Simulation summary

r2SCAN gives O6PuRhSr (space group #163) an energy of formation of -2.2 eV per atom.